First-principles data

| compound | space group | case | method | remark | mean electron effective mass [electron masses] | observed |
|---|---|---|---|---|---|---|
| K2NaH2F | Cmcm | - | r2SCAN+D4 | - | 0.94 | - |
| Cd2Be2SSe3 | P3m1 | - | LAK | - | 0.23 | - |
| Ga5P4Sb | I-4m2 | - | DFT-HSE06 | - | 0.18 | - |
| Rb2Be2BrCl5 | Cm | - | DFT-PBEsol | - | 0.43 | - |
| NaIF6 | R-3 | - | DFT-PBEsol | doubtful | 2.92 | - |
| RbCdInCl6 | P312 | - | r2SCAN+D3(BJ)-ATM | - | 0.67 | - |
| La2TeSeO6F2 | P1 | - | r2SCAN+D4 | doubtful | 2.34 | - |
| CuAg2Al3S6 | C2 | - | r2SCAN+D3(BJ)-ATM | - | 0.25 | - |
| BaCaB2O5 | C2 | - | DFT-PBEsol | - | 0.62 | - |
| Mg8Sn3Ge | Pm-3m | - | mBJ | - | 0.21 | Mg2Sn0.75Ge0.25 (alloy, Fm-3m): electron mass = 3.5 m_e (polycrystal, 298 K, density-of-states, Sb-doped n-type, Seebeck and Hall) |
| MgAg2GeS4 | I-4 | - | PBEsol+D3(BJ) | - | 0.18 | - |
| NaCl-type sodium bromide | - | ε_[110] = -2%, uniaxial | rSCAN | - | 0.32 | - |